- Cs2BaI4 (C2/m), (010) surface, 10.1 Å film: TASK ionisation energy 5.94 eV
- ordered Cs0.5Rb0.5CdP (P-3m1), (11-20) surface, 11.0 Å film: DFT (r2SCAN) ionisation energy 3.63 eV
- MgCN2 (P63/mmc), Sb substituting for Mg, 1 in 18: DFT (r2SCAN) cell parameter a 3.313 Å, unit cell dimension c 9.407 Å, mean dopant-site bond length (CN = 6) 2.480 Å, relative change in volume per atom 2.948 %
- ordered MgS0.25Te0.75 (Pmm2), substitutional Cl on the S site (Cl_S), 1 in 4: DFT (r2SCAN) cell parameter a 4.512 Å, unit-cell edge length b 8.921 Å, unit cell dimension c 6.186 Å, mean dopant-site bond length (CN = 4) 2.786 Å, relative change in volume per atom 1.686 %